| crystal | space group | method | result |
|---|---|---|---|
| Li8TaNb7O24 | R3 | r2SCAN | shear modulus 70.3 GPa; Young's modulus 176 GPa; Poisson ratio 0.25; density 4.99 g/cm³; hydrostatic bulk modulus 118 GPa; universal anisotropy index 0.13 |
| tetragonal AlZn<sub>2</sub>Sc<sub>3</sub> | P4/mmm | r2SCAN | reflectance (450 nm) 50 %; reflectance (550 nm) 53 %; reflectance (633 nm) 57 %; reflectance (650 nm) 57 % |
| Y3Rh9Sn3P2 | P-62m | r2SCAN | formation energy -0.91 eV per atom |
| orthorhombic CrBeRbTe<sub>3</sub> | Cmcm | r2SCAN+rVV10 | magnetisation 0.20 T; spin polarisation at Fermi level 77 % |
| La3CuSiS7 | P63 | r2SCAN + SOC | valence spin splitting 26 meV; conduction spin splitting 0.00 meV |
| Ba2VN3 | Cmce | r2SCAN | computed band gap 1.78 eV |
| tetragonal Ag<sub>5</sub>ScY<sub>4</sub> | P4/mmm | r2SCAN | interband ε2 (0.5 eV) 64; interband ε2 (0.75 eV) 52; interband ε2 (1 eV) 19; interband ε2 (1.25 eV) 9.5; interband ε2 (1.5 eV) 6.7; interband ε2 (2 eV) 6.0 |
| orthorhombic In<sub>3</sub>Ir<sub>2</sub>Ba | Cmcm | r2SCAN | field gradient Vzz (Ba) -11.0 ×10²¹ V/m²; field gradient's asymmetry (Ba) 0.44; quadrupole coupling size (Ba) 63.0 MHz; highest NQR line (Ba) 32.5 MHz |
| monoclinic RuPtO<sub>4</sub> | P2<sub>1</sub>/c | r2SCAN | electron density of states mass 0.76 m_e; effective density of conduction states at 300 K 1.7e+19 per cm³; distance to the next conduction band of its spin 0.17 eV; hole mass 2.8 m_e; hole density of states mass 4.4 m_e; effective density of valence states at 300 K 2.3e+20 per cm³ |
| orthorhombic Bi<sub>3</sub>In<sub>8</sub>Ba<sub>3</sub> | Immm | r2SCAN+rVV10 | permittivity at 633 nm (ε1) -7.9; permittivity at 633 nm (ε2) 20 |
| cubic RuRbFr<sub>2</sub>F<sub>6</sub> | Fm-3m | HSE06 | computed least direct gap 2.66 eV |
| rhombohedral RbPF<sub>6</sub> (rubidium hexafluorophosphate) | R-3m | r2SCAN | distance to the next valence band 0.00 eV |
| tetragonal Al<sub>2</sub>CuRh<sub>4</sub>Ni | P4/mmm | r2SCAN | reflectance (450 nm) 56 %; reflectance (550 nm) 60 %; reflectance (633 nm) 60 %; reflectance (650 nm) 59 % |
| orthorhombic FeHfSc<sub>2</sub> | Cmcm | r2SCAN | resistivity times mean free path along worst axis 39.1 ×10⁻¹⁶ Ω m² |
| hexagonal AlIrCeH<sub>2</sub> | P6<sub>3</sub>/mmc | r2SCAN | mean Bader basin volume (Ce) 19.5 Å³; mean Bader basin volume (Ir) 29.6 Å³; mean Bader basin volume (Al) 9.3 Å³; mean Bader basin volume (H) 5.7 Å³ |
| rhombohedral Cr<sub>3</sub>GaMn<sub>2</sub>S<sub>8</sub> | R-3m | r2SCAN | formation energy -1.04 eV per atom |
| hexagonal RuTiSi | P-62m | r2SCAN | formation energy -0.89 eV per atom |
| orthorhombic Bi<sub>2</sub>In<sub>5</sub>Ca | Pbam | r2SCAN+rVV10 | interband ε2 (3 eV) 12; interband ε2 (5 eV) 3.0 |
| Tl2CdRuO6 | R3 | r2SCAN | formation energy -0.98 eV per atom |
| orthorhombic Mo<sub>2</sub>YF<sub>11</sub> | Ibam | r2SCAN+U | density 4.20 g/cm³ |
| tetragonal Ru<sub>2</sub>Sc<sub>3</sub>Ge | P4/mmm | r2SCAN | interband ε2 (3 eV) 15; interband ε2 (5 eV) 11 |
| monoclinic VHg<sub>3</sub>Te<sub>2</sub>F<sub>6</sub> | C2/m | r2SCAN+U | energy above hull 0.0 meV/atom; density 6.91 g/cm³; formation energy with spin-orbit coupling -1.835 eV/atom |
| monoclinic MgSb<sub>2</sub>Te<sub>4</sub> | C2/m | HSE06 | computed least direct gap 1.04 eV; computed band gap with spin-orbit coupling 0.70 eV; computed least direct gap with spin-orbit coupling 0.80 eV |
| post-perovskite sodium zinc fluoride | - | r2SCAN | nearest neighbours (Zn–F) 2.01 Å; nearest neighbours (Na–F) 2.27 Å |
| rhombohedral Al<sub>3</sub>Au<sub>4</sub>Zr | R-3m | r2SCAN | bulk modulus 138 GPa |
| Ti4N3 | Cmmm | r2SCAN | reflectance (450 nm) 57 %; reflectance (550 nm) 60 %; reflectance (633 nm) 63 %; reflectance (650 nm) 63 % |
| SrPdF4 | I4/mcm | HSE06 | computed least direct gap 3.61 eV; computed band gap with spin-orbit coupling 3.58 eV |
| monoclinic CrMnTe<sub>4</sub> | P2/m | r2SCAN+rVV10 | plasma frequency 2.88 eV; rms Fermi velocity 5.11 ×10⁵ m/s; resistivity times mean free path 31.3 ×10⁻¹⁶ Ω m²; lowest plasma frequency 2.05 eV; highest plasma frequency 3.40 eV; resistivity times mean free path along best axis 22.6 ×10⁻¹⁶ Ω m² |
| trigonal Pb<sub>3</sub>Ba<sub>9</sub>N<sub>2</sub> | P-3m1 | r2SCAN | states at the Fermi level 0.22 per eV per atom |
| monoclinic Cu<sub>4</sub>Ni<sub>3</sub>Hf<sub>2</sub> | C2/m | r2SCAN | resistivity times mean free path along worst axis 25.2 ×10⁻¹⁶ Ω m² |
| tetragonal AuMo<sub>4</sub>V<sub>5</sub> | P4/mmm | r2SCAN | wavelength (dip in reflectance) 430 nm; reflectance (dip in reflectance) 55 % |
| tetragonal PdCaN | P4<sub>2</sub>/mmc | r2SCAN | mean Bader basin volume (Ca) 13.0 Å³; mean Bader basin volume (Pd) 23.2 Å³; mean Bader basin volume (N) 13.7 Å³ |